formula	space group	theory	remark	energy of mixing from ScMnPb and ScMnSi in the P4/nmm structure [meV/atom]
Sc₂Mn₂PbSi	Imma	optB88-vdW	doubtful: it includes the strain energy of another functional's geometry	112.9